Q: What does r2SCAN meta-GGA give for Au replacing Mg in B1 magnesium oxide (in its lowest form at each charge) (remark: not checked against measurements)?
A: The relaxation volume of the defect with charge 0 is 10.5 Å3.

Q: What does DD-r2SCAN give for interstitial H next to interstitial H in alpha-Al2O3 (R-3c) (in its lowest form at each charge) (remark: not checked against measurements)?
A: The relaxation volume of the defect with charge 0 is 4.6 Å3, the rate of change of formation energy with (001) in-plane biaxial tensile strain at charge 0 is -155 meV/%, the dE_f/dε for uniaxial stress ∥ [100] (ε > 0 in tension, q = 0, min. over orientations) is -59 meV/% and the dE_f/dε for uniaxial stress ∥ [100] (ε > 0 in tension, q = 0, max. over orientations) is -49 meV/%.

Q: What does r2SCAN meta-GGA give for N on O's site in HfO2 (Pca21) (in its lowest form at each charge) (remark: not checked against measurements)?
A: The trace of the relaxation volume tensor for q = +1, EF at the VBM is 4.7 Å3, the defect relaxation volume in charge state +1 at EF = E_CBM is 6.5 Å3, the dΔE_f/dε for (001) in-plane biaxial strain (positive in tension), q = +1, εF = 0 at the VBM is -46 meV/% and the slope of defect formation energy vs. tensile strain, uniaxial stress along [100], charge +1, Fermi level at the valence band edge is 25 meV/%.

Task: estimate the HSE06 hybrid DFT result for a vacancy of Si in zinc-blende SiGe (F-43m) (an ordered alloy, in its lowest form at each charge) (remark: the spin is unsure; not checked against measurements).
Answer: relaxation volume of the defect with charge 0 -18.1 Å3, lowest (most negative or least positive) strain derivative of the formation energy among defect orientations, (001) biaxial tension, q = 0 26 meV/%, maximum dE_f/dε over defect orientations for biaxial tensile strain in the (001) plane, charge state 0 320 meV/%, dE_f/dε for uniaxial stress ∥ [110] (ε > 0 in tension, q = 0, min. over orientations) 12 meV/% and dE_f/dε for uniaxial stress ∥ [110] (ε > 0 in tension, q = 0, max. over orientations) 154 meV/%

Task: estimate the r2SCAN meta-GGA result for Os replacing Si in beta-silicon nitride (P63/m) (in its lowest form at each charge) (remark: not checked against measurements).
Answer: trace of the relaxation volume tensor for q = +1, EF at the VBM 7.1 Å3 and defect relaxation volume in charge state +1 at EF = E_CBM 9.4 Å3

Task: estimate the r2SCAN meta-GGA result for Ar replacing Si in CoSi (cobalt monosilicide) (P213) (remark: it's magnetic in only some functionals).
Answer: Ω_rel (supercell size: 216 sites) 12.9 Å3, shortest defect–Co distance 2.30 Å, displacement of the Ar defect atom from its site center 0.22 Å and net atomic charge of the Ar defect atom from Bader analysis -0.21 e

Q: What does r2SCAN meta-GGA give for interstitial F in bcc tungsten (in the lowest form on its migration path) (remark: the same calculation in PBEsol missed its lab check)?
A: The V_rel is 11.1 Å3.

Q: What does DFT (PBEsol) give for the Ag-vacancy pair (Ag_Co–v_Co) in hcp cobalt (in the lowest form on its migration path) (remark: a rival form or path lies close; the same calculation in RPBE missed its lab check)?
A: The V_rel is 2.8 Å3.